Simulation summary

[HSE06+D3] GeSb2I2 (R-3m): calculated band gap = 0.82 eV
[r²SCAN+rVV10] MgHfN2 (R-3m): density = 8.62 g/cm³, energy above competing phases = 14 meV/atom, cohesive energy = 6.28 eV/atom
[r²SCANh] ZnBe(CN2)2 (I-42d) (remark: without LO-TO splitting): top optical phonon = 2315 cm-1
[r²SCAN+rVV10] NaLiSn2Br3Cl3 (R3): density = 3.57 g/cm³, energy above competing phases = 48 meV/atom, cohesive energy = 3.17 eV/atom
[r2SCAN] Al2S3 (aluminum sulfide) (Imm2): volume = 21.9 Å³/atom
[r²SCAN+U] GeVO4 (I41md): energy of formation = -2.20 eV/atom
[r²SCAN+rVV10] Mg3GeSb4(BF4)4F18 (P1): net moment = 0.00 μB/atom
[r2SCAN] MgSi10C10 (R3m), (10-14) surface plane (remark: may be polar): surface energy = 3.45 J/m2
[phonons at Γ and the response to a field (r²SCAN+rVV10)] CuSbTe2 (copper antimony ditelluride) (Pnma), temperature: 600, carriers: holes, doping: 19: static permittivity, as AMSET was given it = 37.6, polar phonon's effective energy = 12 meV
[HSE06+D3] RbAgCdTe2 (Pnma): net moment = 0.00 μB/atom
[PBEsol] Co4Ni4Pd (I4/mmm): mean spin polarisation of a current that phonons alone scatter = 94 %, largest spin polarisation along any direction of a current that phonons alone scatter = 95 %, size of the mean spin polarisation of a current that phonons alone scatter = 94 %, phonon-limited resistivity at 300 K along the best direction = 2.29 μΩ cm
[r²SCAN, from the optical spectrum] LuNi2O4 (Fd-3m): plasma energy of the free electrons = 1.64 eV
[r2SCAN] Sc3Sb2S (P-3m1): density = 5.01 g/cm³, energy above competing phases = 63 meV/atom, cohesive energy = 4.75 eV/atom, states at Fermi level = 0.32 per eV per atom
[r2SCAN] Ca6Ti3Ta5N14 (P2/m), wavelength: 555, thickness: 200: redness a* = -3, yellowness b* = -13, chroma C* = 13, share of sunlight that a flat surface absorbs = 50 %, transmittance of daylight through a film 200 nm thick = 2 %, width of the hyperbolic range of photon energy = 0.00 eV
[r2SCAN] Ti2InC (R-3m): net moment = 0.00 μB/atom
[r²SCAN+rVV10, without spin-orbit coupling, at 300 K] AlSiP (P3m1): density-of-states mass of the electrons = 1.02 mₑ, density-of-states mass of the holes = 1.31 mₑ